Computed values

Compound  Symmetry  Theory  Result
La₁₀Ge₃P₃  P-62m  DFT-r2SCAN  average Bader charge of La 1.16 e; average Bader charge of Ge -1.88 e; average Bader charge of P -1.82 e
BiRhO₃  C2/m  DFT-r2SCAN  average Bader charge of Bi 1.87 e; average Bader charge of Rh 1.35 e; average Bader charge of O -1.07 e
CePt₂Sn₂  P4/nmm  DFT-r2SCAN  average Bader charge of Ce 1.63 e; average Bader charge of Pt -1.33 e; average Bader charge of Sn 0.51 e
KMn(SeO₄)₂  P-1  DFT-r2SCAN  average Bader charge of K 0.91 e; average Bader charge of Mn 1.92 e; average Bader charge of Se 2.98 e; average Bader charge of O -1.10 e
zinc molybdate (ZnMoO₄)  C2/c  r²SCAN+rVV10  average Bader charge of Zn 1.44 e; average Bader charge of Mo 2.81 e; average Bader charge of O -1.06 e
Mn5B2P  I4/mcm  DFT-r2SCAN  average Bader charge of Mn 0.57 e; average Bader charge of B -0.83 e; average Bader charge of P -1.20 e
SrCaZr₂O₆  Cmmm  DFT-r2SCAN  average Bader charge of Sr 1.62 e; average Bader charge of Ca 1.64 e; average Bader charge of Zr 2.65 e; average Bader charge of O -1.43 e
TiVB2  Amm2  DFT-r2SCAN  average Bader charge of Ti 1.41 e; average Bader charge of V 0.96 e; average Bader charge of B -1.18 e
SrLa₃Pd₈  R3m  DFT-r2SCAN  average Bader charge of Sr 1.27 e; average Bader charge of La 1.40 e; average Bader charge of Pd -0.69 e
Tl₃TmBi₂Se₆  C2/m  r²SCAN+rVV10  average Bader charge of Tl 0.56 e; average Bader charge of Tm 1.89 e; average Bader charge of Bi 1.16 e; average Bader charge of Se -0.98 e
Sr2Pd4P3  I-4m2  DFT-r2SCAN  average Bader charge of Sr 1.42 e; average Bader charge of Pd -0.30 e; average Bader charge of P -0.55 e
Y₃Mg₂Ir₃Zn  Amm2  DFT-r2SCAN  average Bader charge of Y 1.66 e; average Bader charge of Mg 1.48 e; average Bader charge of Ir -2.64 e; average Bader charge of Zn -0.02 e
La₈Ru₂Ir₃  C2/m  DFT-r2SCAN  average Bader charge of La 1.13 e; average Bader charge of Ru -1.77 e; average Bader charge of Ir -1.84 e
CaScPd  P4/nmm  DFT-r2SCAN  average Bader charge of Ca 1.31 e; average Bader charge of Sc 1.36 e; average Bader charge of Pd -2.68 e
SrLaTcN4  P21/m  DFT-r2SCAN  average Bader charge of Sr 1.59 e; average Bader charge of La 1.94 e; average Bader charge of Tc 1.88 e; average Bader charge of N -1.35 e
CsRb₂HfBr₈  P2/m  r²SCAN+rVV10  average Bader charge of Cs 0.88 e; average Bader charge of Rb 0.84 e; average Bader charge of Hf 2.32 e; average Bader charge of Br -0.61 e
zirconium disulfide (ZrS₂)  Fd-3m  DFT-r2SCAN  average Bader charge of Zr 2.20 e; average Bader charge of S -1.10 e
BiGa₂S₄  P4/nnc  DFT-r2SCAN  average Bader charge of Bi 1.00 e; average Bader charge of Ga 1.31 e; average Bader charge of S -0.91 e
KNaPt(CN)₄·3H₂O  Cc  r²SCAN+rVV10  average Bader charge of K 0.89 e; average Bader charge of Na 0.89 e; average Bader charge of Pt 0.65 e; average Bader charge of C 0.88 e; average Bader charge of O -1.25 e; average Bader charge of N -1.47 e
PtAu2Zn7  P3m1  DFT-r2SCAN  average Bader charge of Pt -1.22 e; average Bader charge of Au -0.98 e; average Bader charge of Zn 0.45 e
C₂H₁₈CoN₂O₁₂S₂  P-1  r²SCAN+U+rVV10  average Bader charge of N -1.17 e; average Bader charge of H 0.47 e; average Bader charge of Co 1.52 e; average Bader charge of C 0.31 e; average Bader charge of S 4.07 e; average Bader charge of O -1.37 e
SrCa3Ru4O12  Pm  DFT-r2SCAN  average Bader charge of Sr 1.61 e; average Bader charge of Ca 1.61 e; average Bader charge of Ru 1.83 e; average Bader charge of O -1.15 e
K₅TiCl₈  Cmmm  r²SCAN+U+rVV10  average Bader charge of K 0.86 e; average Bader charge of Ti 1.94 e; average Bader charge of Cl -0.78 e
Ca₂Ni₃CuGe₄  P-4m2  DFT-r2SCAN  average Bader charge of Ca 1.40 e; average Bader charge of Ni -0.45 e; average Bader charge of Cu -0.19 e; average Bader charge of Ge -0.32 e